Calculated properties

According to r²SCAN+rVV10, Ca4SnTe5 in C2/m has a mass density of 4.74 g cm⁻³, a decomposition energy (negative if stable) of 22 meV/atom and a cohesion energy of 4.06 eV/atom.
At the DFT (r2SCAN) level, K1 O12 Sr3 Ta4 in P-6m2, no. 187 shows a formation energy from the elements of -2.96 eV/atom.
According to DFT (r2SCAN), Al4 C4 Hf1 in R-3m, no. 166 has a mass density of 5.27 g cm⁻³ and a cohesion energy of 6.08 eV/atom.
According to DFT (r2SCAN), Ga2 Mg1 N4 Si1 in I-42m, no. 121 has a r2SCAN-BTE κl ∥ a at 300 K of 89.00 W m⁻¹ K⁻¹, a lattice thermal cond. κ_latt ∥ b (T = 300 K, r2SCAN, Boltzmann eq.) of 89.00 W m⁻¹ K⁻¹, a κL,c(300 K) from DFT (r2SCAN) + phonon BTE of 80.95 W m⁻¹ K⁻¹, a phonon mean free path at which the normalized cumulative κL reaches 0.5 (BTE with r2SCAN, T = 300 K) of 297.0 nm, an isotopically pure average lattice thermal conductivity at 300 K (r2SCAN, BTE) of 92.23 W m⁻¹ K⁻¹ and a four-phonon (4ph) share of scattering among the phonons responsible for heat transport at 300 K from the Peierls–Boltzmann equation in r2SCAN of 2.0 %.
According to r²SCAN+U, the (11-23) face of Ni1 O3 Pt1 in R3c, no. 161 (remark: may be polar) has a surface formation energy of 1.85 J m⁻².
According to revTPSS, Ir1 La2 Ni1 Si2 in Imm2, no. 44 has a mass density of 7.87 g cm⁻³ and an electronic density of states at the Fermi level N(EF) of 0.72 per eV per atom.
At the DFT (r2SCAN) level, L-antimony(III) oxyfluoride shows a calculated VBM–CBM gap of 3.56 eV.
According to hybrid DFT (HSE06), Ge1 P1 S1 in Pnma, no. 62 has an ω of the strongest Raman line (ω > 50 cm⁻¹, HSE06) of 308 1/cm, a HSE06 Raman efficiency of the most intense line above 50 cm⁻¹ of 3220.5 10⁻⁹ per cm and steradian, a HSE06-calculated total Raman efficiency S_tot for shifts above 50 cm⁻¹ without LO lines of 11481.4 10⁻⁹ per cm and steradian, a strongest-peak-to-total Raman area ratio A_peak/A_total (HSE06) of 28 % and a highest Γ-point phonon frequency without LO–TO splitting (HSE06) of 463 1/cm.
According to DFT (r2SCAN), As1 Ca2 Lu2 Na1 S4 in C2/m, no. 12 has a magnetic moment of 0.00 Bohr magnetons per atom.
At the r²SCAN+U level, Ag4 Ni2 O7 Te1 in C2, no. 5 shows an average volume per atom of 13.8 Å³/atom.
At the r²SCAN+rVV10 level, the (1 0 0) face of As1 Cd1 P1 in I212121, no. 24 shows a surface formation energy of 0.75 J m⁻².
According to r²SCAN+rVV10, Na1 Sb1 Se2 in R-3m, no. 166 has a formation energy from the elements of -0.73 eV/atom.
At the DFT (r2SCAN) level, Ca2OBr2 in P21/c shows a splitting between the lowest and next conduction bands at the conduction band minimum of 0.76 eV, a minimum energy spacing between the highest and second-highest valence bands near the band edge of 0.00 eV, a minimum eigenvalue of the hole effective-mass tensor of 4.66 m0, a highest hole effective mass in any crystal direction of 17.39 m0, an energy separation between the VBM and the opposite-spin valence band edge of 0.00 eV and a splitting between the top two valence bands at the VBM of 0.09 eV.
At the AMSET without the carriers' screening of phonons (r²SCAN's bands fitted to HSE06's, with spin-orbit coupling) level, hexagonal antiperovskite Ba3SbN in P63/mmc, no. 194 (temperature: 600, bands: hse06, carriers: holes, doping: 19) shows a p-type Seebeck coefficient S (10¹⁹ cm⁻³, 600 K, AMSET) of 269 μV/K, a p-type PF_max (AMSET, 600 K) of 3.9 μW/(cm K²), a peak thermoelectric power factor (PF) for holes along the most favorable axis calculated with AMSET at 600 K of 4.4 μW/(cm K²), an AMSET peak σS² along the most favorable axis divided by σS² along the least favorable axis at equal p-type doping and 600 K of 1.5 and a p-type zT_max at 600 K for an assumed κ_lat of 0.19.
At the DFT-PBEsol level, Cu32 Ga1 Ge3 Li16 Si12 in Im-3m, no. 229 (wavelength: 633, thickness: 10) shows a minimum plasma energy over polarizations of 5.99 eV, a ratio of the second-largest to the largest principal plasma energy of 1, an energy width ΔE of the transparent range above the lowest plasmon resonance of 0.00 eV, an optical reflectivity at a wavelength of 633 nm of 43 %, a plasmonic FOM (−Re ε/Im ε) at 633 nm of 0.73 and a CIELAB lightness of 60.
At the r²SCAN+U, with HSE06's ε∞ level, O9 Ta2 V4 in P-3c1, no. 165 shows a highest zone-centre phonon wavenumber with the longitudinal-optical (LO) correction of 709 1/cm.
At the DFT (r2SCAN) level, ordered Sr0.5Ca0.5N2 in P4/mmm, no. 123 shows a vF (rms) of 2.28 10⁵ m/s, an ωp,a of 0.52 eV, a plasma frequency along the b axis of 0.52 eV and a plasma frequency along the c axis of 1.03 eV.
According to Boltzmann equation in r²SCAN, GeSi8As7 in P2/m (temperature: 300) has a r2SCAN BTE lattice thermal conductivity at 300 K, averaged over x, y and z of 23.69 W m⁻¹ K⁻¹, a lattice thermal conductivity along the least conductive direction at 300 K (BTE, r2SCAN) of 2.67 W m⁻¹ K⁻¹, a ratio of maximum to minimum directional lattice thermal conductivity at 300 K from the Boltzmann transport equation with the r2SCAN functional of 18.37, a r2SCAN Boltzmann-equation mean phonon linewidth relative to frequency at 300 K of 0.37 % and a wave-like tunneling fraction of the lattice thermal conductivity at 300 K from the Boltzmann transport equation with r2SCAN of 0.47 %.
At the DFT (r2SCAN) level, Mg13HgSi7 in R3 shows a formation energy from the elements of -0.16 eV/atom.
At the r²SCAN+U level, O8 W3 Zn2 in R-3m, no. 166 shows a r2SCAN+U phonon thermal conductivity in the a direction at 300 K from Boltzmann transport theory of 12.70 W m⁻¹ K⁻¹, a lattice contribution to the thermal conductivity along b at 300 K (Peierls–Boltzmann equation, r2SCAN with a Hubbard U correction) of 12.70 W m⁻¹ K⁻¹, a phonon thermal conductivity in the c direction at 300 K from the BTE with r2SCAN+U force constants of 3.89 W m⁻¹ K⁻¹, a lattice thermal conductivity along the most conductive direction at 300 K (BTE, r2SCAN+U) of 12.70 W m⁻¹ K⁻¹, a MFP above which phonons contribute half of κL at 300 K from the Boltzmann transport equation with r²SCAN+U of 57.1 nm and an orientation-averaged κph at 300 K with all elements monoisotopic (Boltzmann transport, r2SCAN with a Hubbard U correction) of 9.90 W m⁻¹ K⁻¹.
According to Boltzmann equation in the hybrid HSE06, Au2 Cu1 O4 in I41/a, no. 88 (temperature: 300) has a mean fractional phonon linewidth ⟨Γ/ω⟩ at T = 300 K from HSE06 of 0.8 % and an off-diagonal fraction κOD/κL at 300 K from phonon Boltzmann transport at the HSE06 level of 0.38 %.
At the r²SCAN's bands fitted to HSE06's (with spin-orbit coupling) level, La1 Pt1 Rh3 Sb1 Te3 Y3 in Amm2, no. 38 (temperature: 600, bands: hse06, carriers: holes, doping: 19) shows a band gap used in the calculation (HSE06 with spin-orbit coupling) of 0.73 eV.
According to r²SCANh, rhombohedral BaTiO3 in R3m has an electronic part of the relative permittivity (εel) of 4.94, a frequency of the lowest Γ-point optical mode of 174 1/cm and a highest zone-centre phonon wavenumber with the longitudinal-optical (LO) correction of 723 1/cm. As measured, BaTiO3 (P4mm) has an electronic permittivity of 5.76 (square of refractive index).
According to DFT (r2SCAN), Ca3N in R-3c (remark: the magnetic order is undecided) has a largest atomic magnetic moment of 0.07 μ_B, a spontaneous magnetization of 0.08 T and an absolute spin polarisation at the Fermi level of 14 %.